Computed values

At the DFT-r2SCAN level, HgCd2TeSe2 (space group Cm) shows a highest Γ-point phonon frequency of the simulation cell of 184.8 cm⁻¹.

According to DFT-PBEsol, KGaC (space group P63/mmc) (remark: doubtful: differences from other cells or methods may come from unequal k-meshes, smearings or other settings) has a highest Γ-point phonon frequency of the simulation cell of 669.6 cm⁻¹.

At the DFT-HSE06 level, ZnCdSn3O8 (space group #8) shows a highest Γ-point phonon frequency of the simulation cell of 680.0 cm⁻¹.

At the DFT-HSE06 level, KRb2Cu3As2 (space group R-3m) shows a highest Γ-point phonon frequency of the simulation cell of 279.1 cm⁻¹.